Computed values

C10H8Br2Cl2N2Pt in No. 2
functional: r2SCAN+rVV10
per-atom electron population of the occupied N(2p) states: 3.4
band center ε_2p − E_VBM of occupied N states: -6.21 eV
per-atom electron population of the occupied H(1s) states: 0.7
band center ε_1s − E_VBM of occupied H states: -6.69 eV
per-atom electron population of the occupied Pt(5d) states: 8.5
band center ε_5d − E_VBM of occupied Pt states: -1.78 eV

Cs2Pu2Cl7 in Cmmm
functional: r2SCAN+U
Pu 6d projected DOS at the Fermi level (states/eV per Pu atom): 0.043
Pu 5f projected DOS at the Fermi level (states/eV per Pu atom): 4.00
Cl 3p projected DOS at the Fermi level (states/eV per Cl atom): 0.025